Simulation summary

DFT-r2SCAN predicts that F$_{6}$PbRb$_{2}$Sr in Fm$\bar{3}$m has a per-atom electron population of the occupied Rb(4p) states of 6.0, a Rb 4p-band center vs. VBM (occupied states) of -9.92 eV, a per-atom electron population of the occupied Pb(6s) states of 1.9, a Pb 6s-band center vs. VBM (occupied states) of -4.41 eV, a per-atom electron population of the occupied Pb(6p) states of 0.7 and a Pb 6p-band center vs. VBM (occupied states) of -3.62 eV.

DFT-r2SCAN gives ScRh2Sb2 in Pmmn a per-atom electron population of the occupied Sc(3d) states of 1.8, an occupied Sc 3d band centre relative to E$_{F}$ of -2.41 eV, a per-atom electron population of the occupied Rh(4d) states of 8.5, an occupied Rh 4d band centre relative to E$_{F}$ of -2.75 eV, a per-atom electron population of the occupied Sb(5s) states of 1.6 and an occupied Sb 5s band centre relative to E$_{F}$ of -10.08 eV.

DFT-r2SCAN predicts that CuLaPdSi$_{2}$ in I$\bar{4}$m2 has a per-atom electron population of the occupied La(5d) states of 2.3, an occupied La 5d band centre relative to E$_{F}$ of -2.65 eV, a per-atom electron population of the occupied La(4f) states of 0.2, an occupied La 4f band centre relative to E$_{F}$ of -2.15 eV, a per-atom electron population of the occupied Pd(4d) states of 9.2 and an occupied Pd 4d band centre relative to E$_{F}$ of -3.75 eV.

DFT-r2SCAN predicts that Th(SO4)(TeO3) in P21/c has a per-atom electron population of the occupied Th(6d) states of 1.3, a Th 6d-band center vs. VBM (occupied states) of -3.61 eV, a per-atom electron population of the occupied Th(5f) states of 0.6, a Th 5f-band center vs. VBM (occupied states) of -2.12 eV, a per-atom electron population of the occupied Te(5s) states of 1.4 and a Te 5s-band center vs. VBM (occupied states) of -7.62 eV.

DFT-r2SCAN gives La$_{3}$Pt$_{4}$Zn$_{2}$ in C2/m a per-atom electron population of the occupied La(5d) states of 2.2, an occupied La 5d band centre relative to E$_{F}$ of -2.99 eV, a per-atom electron population of the occupied La(4f) states of 0.2, an occupied La 4f band centre relative to E$_{F}$ of -2.44 eV, a per-atom electron population of the occupied Pt(5d) states of 9.1 and an occupied Pt 5d band centre relative to E$_{F}$ of -3.29 eV.

DFT-r2SCAN gives Ni9Ge2Sb in P4/mmm a per-atom electron population of the occupied Sb(5s) states of 1.6, an occupied Sb 5s band centre relative to E$_{F}$ of -11.19 eV, a per-atom electron population of the occupied Sb(5p) states of 3.5 and an occupied Sb 5p band centre relative to E$_{F}$ of -5.71 eV.

DFT-r2SCAN predicts that AlAu$_{4}$Ca$_{2}$Ga$_{3}$ in P$\bar{4}$m2 has a per-atom electron population of the occupied Al(3p) states of 2.4 and an occupied Al 3p band centre relative to E$_{F}$ of -3.36 eV.

r2SCAN+U+rVV10 predicts that Rb2MnInBr6 in Fm-3m has a per-atom electron population of the occupied In(5p) states of 1.3, a per-atom electron population of the occupied Br(4p) states of 5.6 and an occupied Br 4p band centre relative to E$_{F}$ of -3.65 eV.

DFT-r2SCAN gives Y3RhPtIn3Ge in P-6 a per-atom electron population of the occupied Ge(4p) states of 3.1 and an occupied Ge 4p band centre relative to E$_{F}$ of -2.39 eV.

DFT-r2SCAN predicts that Ba$_{2}$Ga$_{3}$Rh$_{2}$ in P2$_{1}$/c has a per-atom electron population of the occupied Ga(4p) states of 2.3 and an occupied Ga 4p band centre relative to E$_{F}$ of -2.18 eV.

r2SCAN+rVV10 predicts that Ac$_{2}$BiRb$_{3}$S$_{6}$ in C2/m has a per-atom electron population of the occupied Rb(4p) states of 6.0, a Rb 4p-band center vs. VBM (occupied states) of -9.88 eV, a per-atom electron population of the occupied Bi(6s) states of 2.0, a Bi 6s-band center vs. VBM (occupied states) of -9.14 eV, a per-atom electron population of the occupied Bi(6p) states of 2.1 and a per-atom electron population of the occupied Ac(6d) states of 1.8.

r2SCAN+rVV10 predicts that C$_{14}$H$_{16}$O$_{4}$ in P$\bar{1}$ has a per-atom electron population of the occupied C(2p) states of 2.7, a C 2p-band center vs. VBM (occupied states) of -5.57 eV, a per-atom electron population of the occupied H(1s) states of 0.6, a H 1s-band center vs. VBM (occupied states) of -5.77 eV, a per-atom electron population of the occupied O(2p) states of 4.4 and an O 2p-band center vs. VBM (occupied states) of -4.89 eV.

DFT-r2SCAN gives AlFeMnMoV in R3m a per-atom electron population of the occupied Fe(3d) states of 6.7, an occupied Fe 3d band centre relative to E$_{F}$ of -2.97 eV, a per-atom electron population of the occupied Al(3p) states of 2.7 and an occupied Al 3p band centre relative to E$_{F}$ of -3.38 eV.

DFT-r2SCAN predicts that Ac2NHTe in I-4m2 has a per-atom electron population of the occupied H(1s) states of 1.0, a H 1s-band center vs. VBM (occupied states) of -3.51 eV, a per-atom electron population of the occupied Te(5s) states of 1.6, a Te 5s-band center vs. VBM (occupied states) of -10.24 eV, a per-atom electron population of the occupied Te(5p) states of 4.4 and a Te 5p-band center vs. VBM (occupied states) of -1.87 eV.

r2SCAN+U gives CrF$_{8}$Sn$_{2}$Sr in Pmmm a per-atom electron population of the occupied Cr(3d) states of 4.3, a Cr 3d-band center vs. VBM (occupied states) of -1.15 eV, a per-atom electron population of the occupied Sn(5s) states of 1.9, a Sn 5s-band center vs. VBM (occupied states) of -4.44 eV, a per-atom electron population of the occupied Sn(5p) states of 0.7 and a Sn 5p-band center vs. VBM (occupied states) of -5.73 eV.

DFT-r2SCAN gives Cu2Co3PdSe8 in R3m a per-atom electron population of the occupied Se(4p) states of 4.4 and an occupied Se 4p band centre relative to E$_{F}$ of -3.83 eV.